First-principles data

Crystal	Case	Functional	Remark	Initial-state oxygen 1s core-electron binding energy minus its mean value in the film without defects [eV]	Initial-state contribution to the O 1s binding energy shift, referenced to the same atom with no defect present [eV]
a-InGaZnO<sub>4</sub> (cooling rate 270 K/ps)	O atom (bonded to 2 Ga and 1 Zn; 2.95 Å from the defect) at an O vacancy holding one H (charge +1; as H on metal; the missing O was bonded to 2 In, 1 Ga and 1 Zn; nearest metals In at 2.0 Å, Zn at 2.2 Å, In at 2.8 Å, Ga at 3.3 Å and Ga at 3.5 Å)	r2SCAN	not checked against measurements; a learned potential made the glass; includes a lasting rearrangement of the glass; without the cell's charged background, about 0.2 eV higher per unit of positive charge; with the core hole its sign may differ	-0.02	-0.28